Simulation summary

According to r2SCAN on r2SCAN+rVV10 geometries, a surface Ru atom (bonded to 2 H and 9 Ru, and to Mo of the adsorbate; 0.7 Å above the adsorbate-free surface's top heavy atom) beside reacted Mo(NMe2)4 (turned into C8H25MoN4 (with H from the slab, on Ru)) on Ru(0001) with 1 ML of H in fcc sites (coverage 0.99 per nm²) (remark: other products may be lower) has a Ru Bader charge (ground state) of -0.05 e and a QTAIM charge of Ru in the presence of the core hole, including the hole's charge of -0.33 e.